formula  space group  case  method  remark  result
WC  P-6m2  B diffusing interstitially, via a kick-out step in which B replaces a lattice C atom  r²SCAN+rVV10 on rescaled r²SCAN geometries  not checked against measurements; a lower path may have been missed  diffusion barrier in the (001) plane without zero-point correction 4.56 eV; activation energy for migration in the (001) plane including r2SCAN zero-point energy 4.53 eV
gaseous Pt(MeCp)Me2(NH2)  -  name: amidodimethyl(methylcyclopentadienyl)platinum  ωB97M-V without VV10//ωB97X-D3(BJ)  -  dipole moment 1.71 D
bare wurtzite ZnO(10-10) after O → 2 Cl substitution at 1.5 nm⁻²  -  recoil ejection of Zn from the surface, Zn launched straight out along the surface normal, 2×Zn-O + 2×Zn-Cl bonds, 2.85 Å under the highest atom, A = 1.34 nm², T = 0 K  r²SCAN molecular dynamics  not checked against measurements  outward E_kin of ZnCl after escape (estimate for 13.85 eV recoil) 2.73 eV
decomposition of surface-bound PH2 to surface-bound PH and hydrogen adatom on Rh(100)  -  -  harmonic transition-state theory on RPBE//rev-vdW-DF2  the saddle is mainly another motion than the bond's breaking  log10 of the forward rate constant in s⁻¹ at 200 °C 12.0; log10 of the forward rate constant in s⁻¹ at 300 °C 12.1; log10 of the forward rate constant in s⁻¹ at 400 °C 12.1; log10 of the reverse rate constant in s⁻¹ at 300 °C, per site at unit coverages 0.2
pristine (0001) facet of hexagonal-phase La2O3  -  surface O atom (bonded to H and 3 La; donating an H bond to O; 0.4 Å above the adsorbate-free surface's top heavy atom) beside reacted HCOOH (split into CHO2 (on La) and H (on O)), adsorbate coverage of 0.83 per nm²  r²SCAN ΔSCF on r²SCAN+rVV10 geometries  its lab check passed, but had no case like this; the substrate's O line converged slowly; other products may be lower; a little less sure, as it converged slowly  O 1s binding energy shift relative to the substrate peak 2.65 eV; O 1s core-level shift from the substrate line (final-state part only) 1.39 eV
wurtzite AlN  P63mc  Ge–Sc complex (Ge_Al–Sc_Al), ground-state structure at each charge state q  DFT-HSE06  not checked against measurements  hydrostatic strain-induced shift in formation energy for charge state q = +1 at ΔV/V = -1.5%, with EF at the valence band maximum 152 meV; hydrostatic strain-induced shift in formation energy for charge state q = +1 at ΔV/V = +1.5%, with EF at the valence band maximum -146 meV; ΔE_form (-2% biaxial strain, (001) plane, q = +1, EF at VBM) 190 meV; ΔE_form (+2% biaxial strain, (001) plane, q = +1, EF at VBM) -188 meV; formation enthalpy change of the defect in charge state +1 with uniaxial loading along [100] to -1% strain, preferred orientation, Fermi energy at the valence-band edge 23 meV; formation enthalpy change of the defect in charge state +1 with uniaxial loading along [100] to +1% strain, preferred orientation, Fermi energy at the valence-band edge -41 meV
decomposition of adsorbed Si(CH3)3(OC(CH3)(CHC(CH3)(O))) to adsorbed Si(CH3)2(OC(CH3)(CHC(CH3)(O))) and adsorbed CH3 on Co(0001)  -  -  r²SCAN+rVV10//rev-vdW-DF2  the same calculation in rev-vdW-DF2 missed its lab check; DFT didn't follow the whole path  transition-state energy relative to the adsorbed reactant 1.26 eV; transition-state level on the energy profile, with the gas-phase reactant as zero -1.03 eV
SnO2  P42/mnm  rutile-type, pulled along [001] with all other stress components at zero  DFT-r2SCAN  past the first instability in r2SCAN  true tensile stress σ at ε = 22.5% 35.2 GPa; true tensile stress σ at ε = 25% 35.9 GPa; true tensile stress σ at ε = 27.5% 36.0 GPa; true tensile stress σ at ε = 30% 36.0 GPa; true tensile stress σ at ε = 32.5% 35.6 GPa; true tensile stress σ at ε = 35% 35.1 GPa